At the HSE06 level, Sc₃Pd₂(110) surface (P4/mmm) (6.9 Å thick layer) shows a density of states within about 0.2 eV of the Fermi level of 0.706 states/eV per atom.
According to HSE06, Sr₅AgZn₄(110) surface (P4/mmm) (5.4 Å thick layer) (remark: doubtful) has a density of states within about 0.2 eV of the Fermi level of 0.624 states/eV per atom.
According to HISS, MnNi₅Zn₆(001) surface (Immm) (16.9 Å thick layer) has a density of states within about 0.2 eV of the Fermi level of 0.234 states/eV per atom, a spin polarisation near the Fermi level of -10.23 % and a largest spin moment on one atom of 4.210 μB.
At the PBEsol level, Ta₄C₂SbAs(112̄0) surface (P6̄m2) (6.6 Å thick layer) shows a density of states within about 0.2 eV of the Fermi level of 0.602 states/eV per atom.
At the r2SCAN+SOC level, BaAg₂Zn₂(100) surface (I4/mmm) (4.7 Å thick layer) (remark: doubtful) shows a density of states within about 0.2 eV of the Fermi level of 0.478 states/eV per atom.
At the BLYP level, Rh₂WO₆(001) surface (P4₂/mnm) (4.5 Å thick layer) shows a density of states within about 0.2 eV of the Fermi level of 0.831 states/eV per atom.
At the HSE06 level, the (010) surface of LaCo2Zn5 (Immm) (10.8 Å film) shows a density of states within about 0.2 eV of the Fermi level of 0.407 states/eV per atom.
At the HSE06 level, a (001) thin film of La₃Pt₃P₂ (~8 Å thick, indexed on the ordered crystal's axes, outermost Pt replaced by Au) shows a density of states within about 0.2 eV of the Fermi level of 0.364 states/eV per atom.
According to HSE06, SrCa₅Zn₆(100) surface (Cmmm) (7.8 Å thick layer) has a density of states within about 0.2 eV of the Fermi level of 0.664 states/eV per atom.
According to HISS, VPd₂ (Immm) has a density of states within about 0.2 eV of the Fermi level of 0.605 states/eV per atom and a mean Fermi velocity of 5.539 10⁵ m/s.
At the HSE06 level, BaPtPdIn₂ (P4/nmm) (remark: doubtful) shows a density of states within about 0.2 eV of the Fermi level of 0.547 states/eV per atom.
At the r2SCAN level, the (110) surface of Ti4Ta2C5 (C2/m) (13.3 Å film) shows a density of states within about 0.2 eV of the Fermi level of 0.414 states/eV per atom.